r2SCAN+rVV10//rev-vdW-DF2 gives the reaction Rh(MeCp)(chd)* → Rh(MeCp)* + chd* on Rh(111) precovered with 1.3 (MeCp) per nm² (1.57 nm² cell, chd: 1,3-cyclohexadiene) (remark: the same calculation in rev-vdW-DF2 missed its lab check on clean surfaces' barriers; the barrier may be too high, as the path starts above the reactants' lowest state; the energy of spin polarization is rev-vdW-DF2's; the saddle is mainly another motion than the bond's breaking; the slab's lower magnetic state isn't used; the clean surface's value is doubtful) a ΔΔE_TS (covered − clean, each vs. gas phase) of 0.73 eV.
r2SCAN+rVV10//rev-vdW-DF2 predicts that *CH3CH2OH → *CH2CH2OH + *H on CH3*-precovered Ru(0001), 5.9 CH3* nm⁻² (A = 1.02 nm²) (remark: the same calculation in rev-vdW-DF2 missed its lab check on clean surfaces' barriers; it binds differently on the clean surface) has a ΔΔE_TS (covered − clean, each vs. gas phase) of 0.62 eV.
r2SCAN+rVV10//rev-vdW-DF2 gives the reaction Mo((CH3)3CN)2(N(CH3)2)2* → Mo((CH3)3CN)2(CH3NCH2)(N(CH3)2)* + H* on Mo(321) precovered with 3.0 N(CH3)2 per nm² (1.67 nm² cell) (remark: the same calculation in rev-vdW-DF2 missed its lab check on clean surfaces' barriers; it binds differently on the clean surface; the clean surface's value is doubtful; further bonds break past the saddle) a ΔΔE_TS (covered − clean, each vs. gas phase) of 4.56 eV.
RPBE//rev-vdW-DF2 predicts that the reaction Ir(MeCp)(cod)* → Ir(cyclo[C(CH2)CHCHCHCH])(cod)* + H* on Ir(111) precovered with 5.6 NH per nm² (1.61 nm² cell, cod: 1,5-cyclooctadiene) (remark: the layer has a lower arrangement that the search missed; the barrier may be too high, as the path starts above the reactants' lowest state; the search may have missed a lower arrangement of the layer; it binds differently on the clean surface) has a ΔΔE_TS (covered − clean, each vs. gas phase) of 0.71 eV.
rev-vdW-DF2 predicts that the decomposition of MoOCl4* to MoOCl3* + Cl* over silicon-terminated Mo3Si(110) with preadsorbed iodine (5.2 atoms/nm²) (A = 1.35 nm²) (remark: this method missed its lab check on clean surfaces' barriers; only an estimate, as no saddle converged; it binds differently on the clean surface) has a ΔΔE_TS (covered − clean, each vs. gas phase) of 1.68 eV.